Simulation summary

Formula, Space group, Case, Method, Cell length a [Å], Cell length b [Å], c-axis length [Å], Average bond length at the dopant site (11 nearest neighbors) [Å], per-atom volume change ΔV/V_0 [%]
PtNiAl3, Cm, "Zn substituting for Al (next to 6 Al, 2 Ni and 3 Pt), under -0.5% of biaxial strain in the (11-20) plane, 1 in 18", DFT-PBEsol, 7.081, 4.121, 5.015, 2.752, -0.016